Formula; Space group; Case; Theory; Density of states within about 0.4 eV of the Fermi energy [states/eV per atom]
LaPtGeSi; P21/m; Pb substituting for Ge, 1 in 8; r2SCAN+SOC; 0.340
tetragonal MgLaSi2; I41/amd; neutral Mg_Si center (3-fold site), 32-atom simulation cell; SOGGA11; 0.262
Sc3AsS; P21/m; -; HISS; 0.411
CsCl-type CaPd; Pm-3m; neutral Pd vacancy, 32-atom cell; HSE06; 0.326
cubic Ti3Cu2O; P4132; Ni_Cu center, 1 of 8 replaced; r2SCAN; 0.910
Hf3CuGa3; C2/m; -; PBEsol; 0.567
orthorhombic AuIn3SnSb; Pmm2; -; r2SCAN+D3(BJ)-ATM+SOC; 0.470
Lu4As2SbBi; P2/m; -; HSE06; 0.106